Calculations on Li3Cu2P2 (R-3m) with r2SCAN yield a phonon-limited resistivity at 300 K of 10.8 μΩ cm.